DFT results

Al3Ta (I4/mmm, tetragonal), D0₂₂-type, tensile strain along [101] with all other stress components relaxed / GGA-PBEsol (remark: the same calculation in r2SCAN missed its lab check) / ideal tensile strength (first maximum of the true stress): 19.2 GPa
SZn (P63mc, hexagonal), B4 structure, tensile axis ∥ [0001], uniaxial stress state / r2SCAN meta-GGA (remark: this method missed its lab check) / ideal tensile strength (first maximum of the true stress): 12.9 GPa / ideal strength to Young's modulus ratio: 0.100
IrO2 (P42/mnm), rutile-type structure, in tension along [110], other stresses relaxed / GGA-PBEsol (remark: the same calculation in r2SCAN missed its lab check; in r2SCAN an instability sets in before the peak) / ideal tensile strength (first maximum of the true stress): 36.6 GPa
AsGa (F-43m, cubic), ordered substitutional alloy with Sb occupying 1/8 of the As sites, charge-neutral Ga8As7Sb cell with F-43m symmetry, under [111] uniaxial tensile stress, remaining stresses zero / HSE06 on r²SCAN geometries (remark: not checked against measurements; a rough estimate, from a coarse k-mesh; earlier instabilities weren't tested) / theoretical tensile strength (estimated at the strain of the r2SCAN stress peak): 12.2 GPa
Mo5Si3 (I4/mcm, tetragonal), W5Si3 structure, under uniaxial tensile stress along [110] / r2SCAN meta-GGA (remark: this method missed its lab check; in r2SCAN an instability sets in before the peak) / ideal tensile strength (first maximum of the true stress): 28.3 GPa / ideal strength to Young's modulus ratio: 0.074
W (Im-3m, cubic), ordered substitutional alloy with Ta occupying 1/16 of the W sites, neutral W15Ta supercell, space group Pm-3m, uniaxial tension along [100], transverse stresses relaxed / RPBE (remark: not checked against measurements; earlier instabilities weren't tested) / ideal tensile strength (first maximum of the true stress): 27.8 GPa / nominal tensile strain at the stress maximum: 15 %
BAs (F-43m), in tension along [221], other stresses relaxed / RPBE (remark: the same calculation in r2SCAN missed its lab check) / ideal tensile strength (first maximum of the true stress): 25.6 GPa
interstitial N at the Σ5 (310)[001] symmetric tilt grain boundary in bcc Mo, 0.31 nm² of boundary per N atom, tensile test along the boundary normal at T = 0 K, in-plane lattice constants held fixed, 52-site bicrystal, shortest in-plane dimension 5.2 Å, boundary separation 13 Å / GGA-PBEsol (remark: not checked against measurements; a rearranged structure's, as it gave way in part first, so it may depend much on the loading steps; usually a few % past an instability) / ideal tensile strength (maximum normal stress): 29.4 GPa